Simulation summary

CN (Pnnm), (010) surface, 15.8 Å film; BLYP+D3(BJ) (remark: doubtful); work function Φ 3.93 eV
Zr10Si7 (P-31m), neutral Zr vacancy (site 1 of 3), 34-atom cell; DFT (LDA); N(E) within ~0.4 eV of EF 0.621 states/eV per atom
Sn2In3CoCa3 (P-62m), neutral indium-on-calcium antisite defect, cell size N_atoms = 27; HSEsol; N(E) within ~0.4 eV of EF 0.215 states/eV per atom
Ga11ZnTi4 (P4mm); hybrid DFT (HSE06); N(E) within ~0.4 eV of EF 0.233 states/eV per atom
Ga2Ir2Ta2Zr (R-3m); DFT (PBEsol); elastic constant C33 215.6 GPa; elastic constant C44 76.39 GPa; Poisson's ratio (Voigt–Reuss–Hill average) 0.300; longitudinal wave velocity of the polycrystalline aggregate 4.547 km/s; aggregate shear-wave velocity VS 2.431 km/s; Debye temperature from elastic constants 309.5 K
PdIrBaO6 (P312), (11-20) facet, 7.8-Å-thick slab; DFT (r2SCAN); work function Φ 5.88 eV
Pt2PdNi3 (P3m1); DFT (r2SCAN) (remark: doubtful: it includes the strain energy of another functional's geometry); E_form -0.01 eV atom⁻¹
AgScY2 (P4/mmm), (110) facet, 9.9-Å-thick slab; hybrid DFT (HSE06); theoretical bandgap 0.00 eV
La2CuO4 (Cmce), K substituting for La, 1 in 8; DFT (r2SCAN); energy of substitution 5.52 eV
PtSiSb (Pbca), neutral platinum-on-antimony antisite defect, 24-atom cell, chemical potentials of the pure elements; PET-MAD-S 1.6 (machine-learned potential); defect formation enthalpy ΔHf 0.99 eV
MgHg2ZnTe4 (P3m1), Ag substituting for Zn, 1 in 4; mBEEF; theoretical widest gap in the density of states around EF 0.319 eV; theoretical HOMO-LUMO gap 0.000 eV
BaSrZr2As4O16 (C2/m); hybrid DFT (HSE06); theoretical bandgap 5.59 eV